DFT results

CdCu2GeSe3S (space group Cm, monoclinic), (11-2) face / r2SCAN meta-GGA / surface energy γ 0.45 J/m2
calcium hafnium nitride CaHf3N4 (space group Pm-3m, cubic) / r2SCAN meta-GGA / mean atomic volume 12.0 Å³/atom
W2Ga5 intermetallic (space group P4/mbm, tetragonal) / r2SCAN meta-GGA / formation energy 0.04 eV per atom
cesium strontium phosphide CsSrP (space group Pnma, orthorhombic) / r2SCAN meta-GGA / magnetic moment per atom 0.00 Bohr magnetons per atom
ordered Cd0.875Zn0.125Te (space group F-43m, cubic) / DD-r2SCANH with spin-orbit coupling / calculated energy gap 1.61 eV
MgZrBi intermetallic (space group P4/nmm, tetragonal), (001) face / DFT (PBEsol) / surface energy γ 0.49 J/m2
Al2ZnGeN4 (space group Pmn2_1, orthorhombic), face: (2 1 0) / a search for surface states (r2SCAN) / calculated part of the energy gap E_g taken up by surface states 1.50 eV / calculated extent of occupied surface states into the band gap 0.74 eV / calculated intrusion of empty surface bands into the bulk gap 0.76 eV
zinc indate (ZnIn2O4) (space group P4_122, tetragonal), (110) face / r2SCAN meta-GGA / surface energy γ 1.01 J/m2